Compound & Symmetry & Case & Functional & Remark & Result \\
\hline
otherwise clean InN(10-10) & - & reaction GeH4(g) + NH2* → NH(GeH3)* + H2(g) (exchange with a surface group; the two bonds swap partners) at a surface In atom, a neighbouring N bears H, 1.61 nm² cell & transition-state theory on HSE06-D3(BJ)//r²SCAN+rVV10 & not checked against measurements; the surface rearranged as it relaxed & log10(rate/s⁻¹) per free site from the gas at 1 Torr, 400 °C 2.0; log10(rate/s⁻¹) per free site from the gas at 1 Torr, 550 °C 2.2; log10(rate/s⁻¹) per free site from the gas at 1 Torr, 700 °C 2.3; log10 of the rate coefficient in s⁻¹ for the barrier crossing out of an intermediate at 400 °C 5.1; log10 of the rate coefficient in s⁻¹ for the barrier crossing out of an intermediate at 550 °C 6.5; log10 of the rate coefficient in s⁻¹ for the barrier crossing out of an intermediate at 700 °C 7.5 \\
monoclinic HfO$_{2}$ & P2$_{1}$/c, No. 14 & barium-nitrogen pair (Ba$_{Hf}$–N$_{O}$), charge +2, spin 1/2, on the O site with 3 Hf at a mean 2.08 Å, about C1 symmetry, nucleus: O with 3 Hf at 2.06 to 2.10 Å, 2.53 Å from the atom with the most spin & hybrid DFT (HSE06) & - & principal component of A(¹⁷O) with the smallest absolute value -1.66 MHz; ¹⁷O principal hyperfine coupling constant (middle by magnitude) -1.89 MHz; largest-magnitude principal value of the ¹⁷O hyperfine tensor -14.9 MHz; core contribution to the ¹⁷O Fermi contact term 3.37 MHz \\
N on O's site with added F near the interface of amorphous HfO2 on amorphous In2O3 & - & 0.6 Å into the amorphous In2O3 from interface 1 & DFT (r2SCAN) & one site in one model; one charge is only metastable; the glass itself may hold the carrier; the defect moves or rebonds away from this site; includes a wider rearrangement of the stack; an unsure charge correction; its depth differs with its charge; the same calculation in HSE06 missed its lab check & trap energy E$_{T}$ − E$_{V}$ for the +3/+2 transition, with respect to the a-In$_{2}$O$_{3}$ valence band 1.91 eV \\
a-Ga-Zn-O (cation ratio Ga:Zn = 1:2) & - & O atom (neighbours Zn at 1.91 Å (which has 4 O), Zn at 1.96 Å (3 O), Zn at 2.00 Å (4 O), Zn at 2.14 Å (4 O); 2.91 Å from the defect) at an O vacancy (charge +2; the missing O was bonded to 3 Zn; nearest metals Zn at 1.8 Å, Zn at 1.9 Å, Ga at 3.0 Å, Ga at 3.1 Å and Ga at 3.2 Å) & LAK on r²SCAN geometries & such values missed their lab check; a learned potential made the glass; includes a lasting rearrangement of the glass & ¹⁷O QCC (C_Q) -3.23 MHz; electric field gradient asymmetry parameter 0.76 \\
perovskite BaTiO$_{3}$:Ce (1 Ce_Ti per 8 f.u.) & - & T = 0 K, single domain, constant-strain conditions, stress-free R3m geometry, pseudo-cubic c ≥ b ≥ a & DFT-LDA & the same calculation in r2SCAN+rVV10 missed its lab check; the cell is polar, so this may be a frozen ferroelectric's response & directionally averaged static relative permittivity ε$_{r}$ 39.2; static dielectric constant along a 39.2; static relative permittivity along the b axis 39.2; total (ionic + electronic) dielectric constant in the c direction 39.2 \\
amorphous Ga-Zn oxide (Ga:Zn = 5:1) & - & 13 non-hydroxyl O atoms (those within 4 Å of the defect) at interstitial H (charge -1; as a hydroxyl; nearest metals Ga at 2.5 Å, Ga at 2.5 Å, Ga at 2.5 Å, Zn at 2.6 Å and Ga at 3.2 Å) & DFT (r2SCAN) & not checked against measurements; a learned potential made the glass; metals trap two of the electrons; without the cell's charged background, about 0.2 eV higher per unit of positive charge & mean O 1s binding energy shift in the initial-state approximation, relative to the same atoms without the defect -0.08 eV \\
Cl_Co at the CSL interface between B20-type CoSi(001) and Ru(0001) & - & interfacial solute density of one atom per 0.96 nm², 5:15 surface cells in coincidence at 11.6°, ruthenium layer strained by 2.5% and -1.4% & DFT (PBEsol) & the same calculation in r2SCAN missed its lab check; an idealized interface, with no sites tried inside the Ru; the interface was relaxed in a higher electronic state; the conductor would break within itself first & Rice-Wang strengthening energy per solute atom (positive = strengthening, negative = embrittling), solute remaining on the Ru surface -4.98 eV \\
AlH3(N(CH3)3) adsorbed on Rh(111) precovered with 1.3 hfac per nm² & - & 1.57 nm² cell, hfac: hexafluoroacetylacetonate & optB88-vdW//rev-vdW-DF2 & the same calculation in rev-vdW-DF2 missed its lab check on clean surfaces; it may split as it lands & E$_{ad}$ (negative = bound) -4.56 eV \\